First-principles data

## Cs6Li5AlAs2Te2S2 (No. 49)
r2SCAN+rVV10 results
density: 4.14 g/cm^3
energy relative to competing phases: 50 meV/atom
cohesion energy: 3.02 eV/atom